Calculated properties

- Cs2InCrCl6 (Fm-3m), on the lattice of Cs2InCrBr6: HSE06 mean nearest-neighbor separation 2.807 Å, mean first-shell distance at the Cl site 2.397 Å
- Au₂HgSiS₂Se₂ (Fmm2, no. 42), in the unit cell of Ag₂HgSiS₂Se₂: r²SCAN mean nearest-neighbor separation 2.323 Å, mean distance d_avg of the 4 nearest atoms from the Au site 2.581 Å
- Ru₂AgCu₃ (Amm2, no. 38), +3% [001] uniaxial strain, lateral dimensions fixed: r²SCAN mean nearest-neighbor separation 2.505 Å, minimum distance from Cu to its nearest neighbors 2.505 Å, distance from Cu to its farthest first-shell neighbor 3.008 Å
- La2AsPO8 (I-4), +2% uniaxial strain along [100], other dimensions held: HSE06 mean nearest-neighbor separation 1.768 Å, minimum distance from P to its nearest neighbors 1.550 Å, distance from P to its farthest first-shell neighbor 1.551 Å
- In5Al3P4Sb4 (R3m), +1.6% biaxial strain in the (0001) plane, other dimensions held: r²SCAN mean nearest-neighbor separation 2.580 Å, minimum distance from In to its nearest neighbors 2.562 Å, distance from In to its farthest first-shell neighbor 2.854 Å
- Sc₅SiSe₄S (C2/m, no. 12), biaxially strained by -3% in the (001) plane, cell otherwise fixed: r²SCAN mean nearest-neighbor separation 2.599 Å, minimum distance from Si to its nearest neighbors 2.610 Å, distance from Si to its farthest first-shell neighbor 2.643 Å
- Mg₄Sn₄TeSSe₆ (Cm, no. 8), in the unit cell of Mg₄Zn₄TeSSe₆: PBEsol mean nearest-neighbor separation 2.604 Å, mean distance d_avg of the 4 nearest atoms from the Sn site 2.829 Å
- LiBa2CuAs2 (P-6m2), on the lattice of LiBa2CuP2: HSE06 mean nearest-neighbor separation 2.791 Å, mean distance d_avg of the 3 nearest atoms from the As site 2.511 Å
- Ga₄Al₂As₃Bi₃ (P3m1, no. 156), in the unit cell of Ga₄Al₂As₃Sb₃: r²SCAN mean nearest-neighbor separation 2.508 Å, mean distance d_avg of the 4 nearest atoms from the Bi site 2.644 Å
- Ti₂Au₃ (Cmcm, no. 63), in the unit cell of Ti₂Pd₃: r²SCAN mean nearest-neighbor separation 2.713 Å, mean distance d_avg of the 12 nearest atoms from the Au site 2.799 Å
- TaFePt₂ (I4/mmm, no. 139), magnetic ordering: UUD: PBEsol mean nearest-neighbor separation 2.706 Å
- Mg₄SSe₂Te (C222, no. 21), +1.6% [001] uniaxial strain, lateral dimensions fixed: r²SCAN mean nearest-neighbor separation 2.552 Å, minimum distance from S to its nearest neighbors 2.484 Å, distance from S to its farthest first-shell neighbor 2.488 Å
- CaLaScCu₆ (P6/mmm, no. 191), in the unit cell of CaLaGdCu₆: PBEsol mean nearest-neighbor separation 2.612 Å, mean distance d_avg of the 12 nearest atoms from the Sc site 3.013 Å
- Hf₄C₂AsS (P6̄m2, no. 187), +1% [0001] uniaxial strain, lateral dimensions fixed: r²SCAN mean nearest-neighbor separation 2.406 Å, minimum distance from C to its nearest neighbors 2.297 Å, distance from C to its farthest first-shell neighbor 2.322 Å
- InScAl₂N₄ (P3m1, no. 156), in the unit cell of InGaAl₂N₄: PBEsol mean nearest-neighbor separation 1.932 Å, mean distance d_avg of the 4 nearest atoms from the Sc site 2.011 Å
- Ba2GaO3Br (P4/nmm), on the lattice of Ba2InO3Br: r²SCAN mean nearest-neighbor separation 2.384 Å, mean distance d_avg of the 5 nearest atoms from the Ga site 2.096 Å